DFT results

Q: What does r2SCAN meta-GGA give for the (110) face of MnNi2Ga3 (P4/mmm) (d_slab = 5.8 Å)?
A: The net spin moment is 0.61 Bohr magnetons per atom.

Task: estimate the r2SCAN meta-GGA result for the (11-20) face of PtPdNi2 (R-3m) (d_slab = 6.6 Å).
Answer: net spin moment 0.59 Bohr magnetons per atom

Q: What does HSE06 hybrid DFT give for an ultrathin sheet of MnTe2 (P-3m1) (1-layer)?
A: The net spin moment is 1.04 Bohr magnetons per atom.

Q: What does r2SCAN meta-GGA give for the (100) face of Mn2Ge (I4/mmm) (d_slab = 8.8 Å)?
A: The net spin moment is 2.47 Bohr magnetons per atom.